DFT results

At the the study of a defect in HSE06 (with r²SCAN+rVV10's lattice and size correction) level, Ag_i in 2H-WS2 shows a HSE06 donor charge transition level below the conduction band minimum of 0.12 eV and a HSE06 depth of the defect's deepest level from the nearer band edge of 0.12 eV.
At the DFT (r2SCAN) level, GaInBa2O5 (Imma, orthorhombic) shows a total magnetic moment per atom of 0.00 μB per atom.
At the DFT (r2SCAN) level, NbPd6Cd (P4/mmm) shows a volume per atom of 15.6 Å3/atom.
At the DFT (r2SCAN) level, a Zr5Ge4(100) slab (P4_12_12, tetragonal) shows a surface energy σ of 1.79 J/m^2.